compound, system, method, remark, Hf 4f7/2 chemical shift referenced to the substrate's own Hf 4f7/2 line [eV]
pristine (001) facet of m-HfO2, "surface Hf atom (bonded to 6 O, and to O of the adsorbate; 1.1 Å below the adsorbate-free surface's top heavy atom) beside reacted acetylacetone (enol) (split into C5H7O2 (on Hf) and H (on O)), 0.95 nm⁻² coverage", PBEsol ΔSCF on r2SCAN+rVV10 geometries, "its lab check passed, but had no case like this; the surface is metastable, as it has a lower form; other products may be lower; less sure for a transition metal in a compound", -0.04